First-principles data

Y2MgCu4Ga3 intermetallic [P-4m2, no. 115] by r2SCAN -> permittivity at 633 nm (ε1) -9.8, permittivity at 633 nm (ε2) 7.0
Hf2Pd9Bi intermetallic [P4/mmm, no. 123] by r2SCAN -> interband ε2 (3 eV) 20, interband ε2 (5 eV) 7.7
calcium nickel cobalt nitride Ca2NiCoN2 [P42/mnm, no. 136] by r2SCAN+SOC -> orbital moments (spins along c, Ni) 0.031 μB, orbital moments (spins along c, Co) 0.056 μB, orbital moments (spins along a, Ni) 0.029 μB, orbital moments (spins along a, Co) 0.034 μB
CrRh2Pt3 intermetallic [Fddd, no. 70] by r2SCAN -> formation energy -0.2 eV/atom